Calculations on O-site N in amorphous In-Ga mixed oxide ([In]:[Ga] = 3:1) (where the host O had one 1.95 Å bond to Ga and three bonds to In of 2.14, 2.26 and 2.45 Å) with DD-PBE0 (remark: a learned potential made the glass; not checked against measurements, and a related check on crystals missed; a single hole may be bound too weakly; one site in one model) yield an effective Hubbard correlation energy U of the defect of -0.24 eV.
Calculations on interstitial O in amorphous InGaZnO4 of low density (5.53 g/cm³) (at a site where it rests at charge 0 as a peroxide ion, with O bonded to Zn at 2.06 Å, Ga at 2.23 Å, In at 2.43 Å, and O bonded to Zn at 2.03 Å, In at 2.19 Å) with HISS (remark: a learned potential made the glass; not checked against measurements, and a related check on crystals missed; a single hole may be bound too weakly; one site in one model) yield an effective Hubbard correlation energy U of the defect of 0.50 eV.